Computed values

r2SCAN+rVV10 predicts that a full inhibitor layer of butanoic acid (bound by nPrCOOH → C4H7O2* + ½ H2) on TiN(100) (clean surface) (1.78 nm² cell, 5.6 molecules per nm²) (remark: its electronic state is in doubt) has an average O-Ti bond length to the surface of 2.05 Å, a Bader charge of the largest adsorbed moiety of a molecule, averaged over the molecules of -0.69 e and a change in cell dipole moment relative to the uninhibited surface, positive with the positive end outward of -0.32 e Å.